Computed values

Task: estimate the transition-state theory on optB88-vdW//r²SCAN+rVV10 result for MoO2Cl2 adsorbed on a full inhibitor layer of aniline (bound by aniline + OH* → C6H6N* + H2O; 2.7 per nm²), less one molecule per cell, on amorphous MoO₃ with 4.1 OH/nm² (model of the native oxide on Mo) (1.46 nm² supercell) (remark: not checked against measurements; a structure isn't fully relaxed; one patch of a glass that a learned potential made; with estimated vibrations).
Answer: Arrhenius activation energy of molecular desorption at 400 °C 1.14 eV, 250 °C rate constant for desorption as the intact molecule, as log10(k/s⁻¹) 6.3, 400 °C rate constant for desorption as the intact molecule, as log10(k/s⁻¹) 8.8 and 550 °C rate constant for desorption as the intact molecule, as log10(k/s⁻¹) 10.3

Q: What does ωB97M-V//r²SCAN+rVV10 give for Si(nPr)(OMe)3 adsorbed on amorphous Si3N4 with 4.3 NH2 and 4.3 NH per nm² (molecular adsorbate, areal density 0.43 nm⁻²) (remark: not checked against measurements; one small patch, and a learned potential made the glass; the surface is metastable, as it has a lower form)?
A: The electronic adsorption energy ΔE_ads, exothermic negative is -0.97 eV.

Task: estimate the r²SCAN+rVV10 result for the reaction O-H* + SnBr4 → O-SnBr3* + HBr (first ligand exchange) on hydroxylated beta-Ga₂O₃ (010) surface with 5.8 terminal and 5.8 bridging OH groups per square nanometre (1.37 nm² surface cell) (remark: this method missed its lab check on barriers; a higher saddle may lie on the way; a lower path may exist).
Answer: E_a (relative to the adsorbed state) 1.51 eV, transition-state energy relative to the separated reactants -0.20 eV, reverse barrier height with respect to an intermediate 1.44 eV and max(E_j − E_i) over all states i and later states j of the reaction path, including the desorbed state 1.68 eV

Task: estimate the LDA on r²SCAN+rVV10 geometries result for a free-standing (110) film of 3 cation layers cut from polar orthorhombic (Pca21) Hf0.5Zr0.5O2 (polar axis c, Hf and Zr in alternate planes, bare) (remark: not checked against measurements).
Answer: energy of the uncleaved crystal above the bulk monoclinic phase (space group P21/c) 43.9 meV per cation